Within r2SCAN-D4//ωB97X-D3(BJ), the gas-phase electron-impact dissociative ionization e + NiBr(NH2) → NiBr⁺ + NH2 + 2e (remark: not checked against measurements; a ground state's spin is unsure) is found to have a thermochemical threshold energy at 0 K of 11.91 eV.

Within one-shot HSE06 on r2SCAN+rVV10 orbitals and geometries, a free-standing ZrO2 slab (parent phase: polar orthorhombic Pca21, orientation: (110), cation layers: 10) (bare slab, polar direction along c) (remark: this method missed its lab check; the k-mesh can miss a band edge) is found to have an ionisation energy (from the bulk band edge, mean of both faces) of 6.85 eV.

BO_ads → B_ads + O_ads on tetragonal-phase MoSi2(112), Si-terminated was studied in optB88-vdW//rev-vdW-DF2 (remark: the same calculation in rev-vdW-DF2 missed its lab check; a lower path, on which other bonds change too, may exist), where its activation barrier from the adsorbed reactant equals 1.72 eV.

Within B3LYP-D4/C-PCM, SiF3–CH3 + H3O⁺(aq) (Si–C acid hydrolysis, low-k OSG cluster model) (1 further explicit water, etchant at 1 mol/L, associative path) (remark: this method missed its lab check; with so few waters the separated reactants lie too high, so the etchant seems too reactive) is found to have a Gibbs energy rise at 25 °C (between the two points that set ωB97M-V's barrier) of 216.5 kJ/mol.

Within rev-vdW-DF2//r2SCAN+rVV10, the reaction Hf(NMe2)4 → Hf(NMe2)3* + NMe2* (Hf(NMe2)4 = tetrakis(dimethylamido)hafnium) on bare (001) face of TiSi2 in the C54 structure (Strukturbericht notation) (1.57 nm² periodic slab model) (remark: not checked against measurements; the slab has a lower form) is found to have a reaction energy (from the separated reactants to the adsorbed products, with the surface annealed) of -3.32 eV.

Within r2SCAN+rVV10//rev-vdW-DF2, Al(CH3)3 adsorbed on Al/Ni-terminated NiAl(110) precovered with 5.3 CH3 per nm² (0.94 nm² cell) (remark: the same calculation in rev-vdW-DF2 missed its lab check on clean surfaces) is found to have an adsorption energy (negative if bound) of -1.13 eV and a change in adsorption energy from the clean surface (positive if weaker) of -0.05 eV.

Within HSE06, a Cr substitutional on In (Cr(In)) in bixbyite indium sesquioxide (space group Ia-3) (charge 0, spin 3/2, on the In site with 6 O at a mean 2.18 Å, about S6 symmetry, nucleus: In with 6 O at 2.13 to 2.23 Å, 3.31 Å from the atom with the most spin, mean of 6 alike) (remark: the isotropic part lacks core polarization) is found to have a principal ¹¹⁵In hyperfine value (smallest in size) of 36.3 MHz, a principal ¹¹⁵In hyperfine value (middle in size) of 36.4 MHz and a principal ¹¹⁵In hyperfine value (largest in size) of 39.5 MHz.

Within scalar-relativistic r2SCAN, an isolated pair of neutral H and Br atoms (lowest electronic state found, positive if the Br end is positive) is found to have a dipole moment (0.6 Å apart) of -0.69 D, a dipole moment (0.7 Å apart) of -0.71 D, a dipole moment (0.8 Å apart) of -0.70 D, a dipole moment (0.9 Å apart) of -0.68 D, a dipole moment (1 Å apart) of -0.68 D and a dipole moment (1.1 Å apart) of -0.70 D.